Q: What does rev-vdW-DF2 give for SiCl3 adsorbed on Si-terminated PtSi(011) (axes b < a < c) precovered with 10.1 Pt per nm² (1.58 nm² cell) (remark: an adsorbed state may be short-lived)?
A: The d_min(Cl–Pt), adsorbate Cl to surface Pt is 2.46 Å, the d_min(Si–Pt), adsorbate Si to surface Pt is 2.31 Å and the longest chlorine-silicon bond length in the adsorbate is 2.31 Å.